First-principles data

TaAsO4 [Pna21] by DFT-HSE06 -> calculated least direct gap 4.46 eV, calculated band gap with spin-orbit coupling 4.45 eV
MgBeTe2 [I-42d] by DFT-HSE06 -> calculated least direct gap 2.85 eV
In3Te2 [R-3m], (0001) surface by RPBE -> work function 3.97 eV
Mg5S6 [#166] by DFT-HSE06 -> formation energy -1.40 eV per atom